Computed values

Task: estimate the DFT (r2SCAN) result for B on Si's site with added H near the interface of SiO2 on Si(001) (model 3) (1.8 Å into the Si from interface 1) (remark: one site in one model; the passivant doesn't stay bonded at the defect; its depth differs with its charge; this method missed its lab check).
Answer: bond length Si-H (q = 0) 1.462 Å, ν̃_harm(Si-H), charge state 0 2330 cm⁻¹, anharmonic silicon-hydrogen stretching wavenumber, charge 0 2267 cm⁻¹, harmonic Si–²H stretching frequency, charge state 0 1676 cm⁻¹ and anharmonically corrected Si-D stretch wavenumber for charge state 0 1644 cm⁻¹